Computed values

PbCu2(SeO3)2Br2 in Cmcm by r2SCAN+U -> atomic volume 18 Å³/atom
FeAl (iron monoaluminide) in Imma by r²SCAN -> unscreened plasma energy of the conduction electrons 2.67 eV, position of the lowest plasmon resonance 18.62 eV, solar absorptivity of the opaque material 47 %, luminous transmittance T_lum for a 10 nm thin film 28 %, avg. Im ε_inter for λ from 800 to 2500 nm 38
EuYF5 in C2/c by r²SCAN -> VBM offset between the two spin channels 6.55 eV, energy of the other spin channel's band edge above the conduction band minimum 0.19 eV
MgGe2VO6 in P21/c by r2SCAN+U -> bulk-to-shear modulus ratio 2.17, longitudinal elastic wave velocity (v_l) 6.60 km/s, shear sound velocity 3.53 km/s, Debye sound velocity v_D 3.94 km/s, Debye temperature (Θ_D) 518 K, amorphous limit of the lattice thermal conductivity 1.5 W/mK